Simulation summary

## SnGeSi<sub>4</sub> (space group I-4m2), (100) face, 4.0 Å slab, dangling bonds saturated with H
PBEsol results
surface energy relative to the bulk and H2 molecules: 0.216 J/m²